Within r2SCAN+rVV10, rhombohedral Bi2 Ge1 Te4 in No. 166 is found to have an E_form of -0.19 eV per atom. Measurements on it find a formation enthalpy of -114 kJ/mol, or -0.169 eV/atom.
Mo4Ni3Al5B4 in Pmmm was studied in GGA-PBEsol, where its E_form equals -0.54 eV per atom.